{"formula": "amorphous HfO2 with 6.7 OH per nm²", "case": "reaction InCp → In* + C5H5* (InCp = (cyclopentadienyl)indium), 1.19 nm² cell", "xc": "r2SCAN+rVV10", "remark": "one patch of a glass that a learned potential made", "q_Bader of the reacting Hf atom at the transition state [e]": 2.67, "q_Bader of the reacting O atom at the transition state [e]": -1.31, "q_Bader of the reacting In atom at the transition state [e]": 0.73}